LaFe4Ge6 (I-42m) | DFT-r2SCAN | ρλ product along the least favorable axis: 328 ×10⁻¹⁶ Ω m²
Zr4IrN2 (Cmcm) | DFT-r2SCAN | ρλ product along the least favorable axis: 46.8 ×10⁻¹⁶ Ω m²
ZrRhSi (P-62m) | DFT-r2SCAN | ρλ product along the least favorable axis: 23.8 ×10⁻¹⁶ Ω m²
Mg2Cu4Au3 (C2/m) | DFT-r2SCAN | ρλ product along the least favorable axis: 12.9 ×10⁻¹⁶ Ω m²
Ho2Mo2C3 (C2/m) | DFT-r2SCAN | ρλ product along the least favorable axis: 42.6 ×10⁻¹⁶ Ω m²
Y2RuRh (P4/mmm) | DFT-r2SCAN | ρλ product along the least favorable axis: 12.4 ×10⁻¹⁶ Ω m²
Rh4Zn2GaSn (P4/mmm) | DFT-r2SCAN | ρλ product along the least favorable axis: 22.3 ×10⁻¹⁶ Ω m²
CaAuCdIn (Cmc21) | DFT-r2SCAN | ρλ product along the least favorable axis: 23.8 ×10⁻¹⁶ Ω m²
Sc3AlO (Cmcm) | DFT-r2SCAN | ρλ product along the least favorable axis: 56.8 ×10⁻¹⁶ Ω m²
LaCuAs2 (Fmm2) | DFT-r2SCAN | ρλ product along the least favorable axis: 493 ×10⁻¹⁶ Ω m²
Sr2MgPt4Zn3 (P-4m2) | DFT-r2SCAN | ρλ product along the least favorable axis: 27.2 ×10⁻¹⁶ Ω m²
V2CoPd6 (Fmmm) | DFT-r2SCAN | ρλ product along the least favorable axis: 15.3 ×10⁻¹⁶ Ω m² | current spin polarization: -10 %